{"formula": "Cu", "sg": "Fm-3m", "case": "substitutional-interstitial Si-O pair (Si on the Cu site), 108-site supercell, 1.67 Å apart, sharing no host neighbours, O beside 4 Cu", "xc": "r2SCAN meta-GGA", "relaxation volume change ΔV_rel on pairing [Å^3]": 0.0, "largest displacement among the host lattice atoms [angstrom]": 0.16, "Bader charge on Si [e]": 0.98, "minimum Si-Cu distance [angstrom]": 2.30, "displacement of Si from the ideal lattice site [angstrom]": 0.49, "Bader charge on O [e]": -1.42}